Computed values

Crystal, Space group, Case, Method, Remark, Result, measured
Bi2InNi2CoZrHf2, "Cm, no. 8", temperature: 300, "Boltzmann equation in PET-MAD, on a structure that the potential relaxed and DFT didn't", -, "relative weight of the Wigner coherence term in κ_lat at 300 K (BTE with an ML interatomic potential) 1.43 %; four-phonon scattering rate normalized to the total rate for heat-carrying phonons at 300 K (BTE with MLP force constants) 3.8 %; phonon mean-free-path at a normalised accumulated thermal conductivity of 0.5 at 300 K (Peierls–Boltzmann equation, ML interatomic potential) 45.6 nm; a-axis lattice thermal conductivity at 300 K (BTE, machine-learned potential) 8.18 W/mK; phononic thermal conductivity κph parallel to the crystallographic b axis at 300 K from the BTE with a machine learning potential (MLP) 8.46 W/mK; κL along c at 300 K (MLIP-BTE) 9.77 W/mK", -
Mg4GeTe5, "R-3m, no. 166", -, r2SCAN+rVV10, -, mass per unit volume 5.10 g/cm3; ΔE vs. competing phases 50 meV/atom; cohesive energy Ec 3.17 eV per atom, -
AgMgF5, C2/c, -, r2SCANh, -, calculated direct band gap 2.83 eV; mass per unit volume 4.06 g/cm3; ΔE vs. competing phases 19 meV/atom, -
cubic W2ZrO8, "P213, no. 198", -, HSE06, -, calculated electronic band gap 5.2 eV, band gap = 4.0 eV (powder)
OF(110) slab, "C2/c, no. 15", -, r2SCAN+rVV10, -, γ_surf 0.1 J m⁻², -
Al6Ba3Ge2O16, "P1, no. 1", -, r2SCAN, -, formation energy per atom -3.0 eV per atom, -
Sn9Ga2Dy5(118) slab, "Immm, no. 71", -, r2SCAN, -, γ_surf 0.8 J m⁻², -
W2Cu4BiTlO12, "P212121, no. 19", -, r2SCAN+U, -, formation energy per atom -1.4 eV per atom, -
LuSi3O, "P-3m1, no. 164", -, r2SCAN+rVV10, -, bulk modulus B0 111 GPa, -
Cu2BN, "P-3m1, no. 164", start: r²SCAN, G0W0@r2SCAN, -, inelastic lifetime τ of 2 eV electrons in the G0W0 approximation 10.7 fs; G0W0 electron inelastic mean free path at 2 eV 10.0 nm; G0W0 hole lifetime at 2 eV 19.3 fs; inelastic mean free path (IMFP) of 2 eV holes from G₀W₀ 2.6 nm; G0W0 electron inelastic mean free path at 5 eV 2.7 nm, -
LaBi2, C2/m, -, PBEsol with the coupling to phonons, -, Sommerfeld constant γ 4.23 mJ/(mol K²), -
GeW18O38, "P3, no. 143", -, r2SCAN+U, -, magnetic moment 0.0 μB/atom, -
PdZnO3, "C2/m, no. 12", -, "G0W0@r2SCAN, with spin-orbit coupling where it matters, at 300 K", -, "m*_DOS (electrons, G0W0) 2.67 m0", -
WFe2O6, "P42/mnm, no. 136", -, r2SCAN+U, -, calculated direct band gap 2.34 eV; calculated band gap including spin-orbit coupling 2.29 eV, -
Y4N3Br, "P3m1, no. 156", -, "r2SCAN+rVV10, from the Fermi surface", -, average plasma frequency 2.68 eV, -
InNi2O4, "Fd-3m, no. 227", -, r2SCAN, -, magnetic moment 0.4 μB/atom, -
Be7SiN6, "Pmm2, no. 25", -, DD-RSH-CAM, -, calculated DD-RSH-CAM Eg(min. direct) − Eg(fundamental) 0.05 eV, -
Hf4PbSr3O12, "Pm, no. 6", temperature: 300, "Boltzmann equation in PET-MAD, on a structure that the potential relaxed and DFT didn't", -, "relative weight of the Wigner coherence term in κ_lat at 300 K (BTE with an ML interatomic potential) 31.81 %; four-phonon scattering rate normalized to the total rate for heat-carrying phonons at 300 K (BTE with MLP force constants) 6.3 %; phonon mean-free-path at a normalised accumulated thermal conductivity of 0.5 at 300 K (Peierls–Boltzmann equation, ML interatomic potential) 2.6 nm; a-axis lattice thermal conductivity at 300 K (BTE, machine-learned potential) 2.23 W/mK; phononic thermal conductivity κph parallel to the crystallographic b axis at 300 K from the BTE with a machine learning potential (MLP) 1.87 W/mK; κL along c at 300 K (MLIP-BTE) 2.30 W/mK", -
Bi3Ca2Na, "P-62m, no. 189", -, rev-vdW-DF2, -, formation energy per atom -0.6 eV per atom, -
Y5Sb4Se, I4/m, spin-orbit: if heavy, "the Boltzmann equation for a metal (r2SCAN, scaled by Ziman's formula, with PBEsol's spin-orbit correction)", -, phonon contribution to the resistivity at 77 K from Ziman's formula with the r2SCAN functional and any spin-orbit coupling (SOC) correction 3.60 micro-ohm cm, -
AgTeO3, "P21/m, no. 11", -, r2SCAN, -, magnetic moment 0.0 μB/atom, -
Co2Fe, "I4/mmm, no. 139", -, r2SCAN, -, formation energy per atom -0.1 eV per atom, -
GeO2, "Pbca, no. 61", -, an optimally tuned hybrid (PBE-based), -, tuned fraction of short-range exact exchange 27.4 %; spatial spread of the Wannier orbital on which the hybrid functional is tuned 0.81 Å², -
WAlOF5, "I4/m, no. 87", temperature: 300, Boltzmann equation in r2SCAN+U, without scattering by spins, "κl,avg (300 K, phonon BTE, r2SCAN+U) 8.35 W/mK; smallest eigenvalue of the κ_lat tensor (r2SCAN+U, T = 300 K) 7.72 W/mK; maximum-to-minimum directional phonon thermal conductivity ratio at 300 K from r²SCAN+U 1.2", -
Ge11S14, "Amm2, no. 38", -, r2SCAN+D4, -, atomic volume 25 A^3/atom, -
Al2MgSc, "P4/mmm, no. 123", -, r2SCAN, -, bulk modulus B0 75 GPa, -
W4O7, "Fd-3m, no. 227", temperature: 300, Boltzmann equation in r2SCAN+U, -, r2SCAN+U average phonon linewidth-to-frequency ratio at 300 K 1.1 %, -
AlGaSi2As2(11-20) slab, "P63mc, no. 186", -, r2SCAN+rVV10, -, γ_surf 1.1 J m⁻², -
K3OI, Pm-3m, "temperature: 900, bands: hse06, carriers: holes, doping: 19", phonons at Γ and the response to a field (r2SCAN), -, static permittivity entered in the AMSET transport calculation 8.1; effective polar optical phonon energy 29 meV, -
ZnLuRbF6, "Imma, no. 74", -, PBE0, -, high-frequency dielectric constant ε∞ 1.93; min. optical phonon freq. (Γ point) -33 1/cm; maximum zone-center phonon frequency with LO-TO splitting 542 1/cm, -
AlTb3, "P63/mmc, no. 194", -, r2SCAN, 4f moments left out; the magnetic order is undecided, magnetic moment 0.2 μB/atom, -
Ga3In2SmO9, "P63cm, no. 185", -, r2SCAN, -, bulk modulus B0 181 GPa, -